Computed values

r2SCAN meta-GGA run on monoclinic Ag(IO3)2 (P2_1, No. 4) finished: largest sphere-integrated spin magnetisation = 0.48 μ_B, energy change from the most favourable altermagnetic order to the most favourable competing order = -3.7 meV per magnetic atom
r2SCAN meta-GGA run on Na3UTi2S6 (C2/m) finished: nearest-neighbour bond length d(Ti–S) = 2.53 Å, nearest-neighbour bond length d(U–S) = 2.69 Å, nearest-neighbour bond length d(Na–S) = 2.77 Å